| formula | system | method | remark | result |
|---|---|---|---|---|
| reduced-density amorphous InGaZnO4 (ρ = 4.75 g cm⁻³) | Zn atom (bonded to 3 O and 1 H; to 4 O without the defect; 1.97 Å from the defect) at an O vacancy holding one H (charge +1; as H on metal; the missing O was bonded to 1 In and 3 Zn; nearest metals Zn at 1.9 Å, In at 1.9 Å, Zn at 2.0 Å, Zn at 3.1 Å and Zn at 3.2 Å) | LAK on r2SCAN geometries | such values missed their lab check; a learned potential made the glass | ⁶⁷Zn quadrupolar coupling constant C_Q -34.1 MHz |
| In-Zn-O in the amorphous phase (In:Zn at. ratio 1:5) | Zn atom (bonded to 4 O at 1.92 to 2.13 Å) (the higher in coupling of 2 such), defect-free, melt-quenched sample 2 | r2SCAN meta-GGA | such values missed their lab check; a learned potential made the glass | ⁶⁷Zn quadrupolar coupling constant C_Q 28.5 MHz; electric field gradient asymmetry parameter 0.32 |
| amorphous In-Ga-Zn-O (In:Ga:Zn = 1:1:2) | Zn atom (bonded to 4 O; 3.02 Å from the defect) at an O vacancy (charge 0; the missing O was bonded to 2 In and 2 Zn; nearest metals Zn at 1.7 Å, In at 2.2 Å, In at 2.6 Å, Zn at 3.0 Å and Ga at 3.1 Å) | HSE06 on r2SCAN geometries | such values missed their lab check; a learned potential made the glass | ⁶⁷Zn quadrupolar coupling constant C_Q 24.4 MHz |